First-principles data

silicon (P42/mnm, No. 136) by SCC-DFTB (tight binding) -> total-energy difference E − E_P43212 -127.6 meV per atom